bare Ru(0001), surface Ru atom (bonded to 9 Ru, and to Co of the adsorbate; level with the adsorbate-free surface's top heavy atom) beside reacted CoCp(CO)2 (split into C6H5CoO (on Ru) and CO (on Ru)), coverage 0.99 per nm² by PBEsol ΔSCF on r²SCAN+rVV10 geometries (remark: its lab check passed, but had no case like this; other products may be lower) -> core-level Ru 3d5/2 binding energy (from the Fermi level, calibrated to one measured line) 279.78 eV, core-level Ru 3d5/2 binding-energy shift (relative to the substrate's own line) -0.21 eV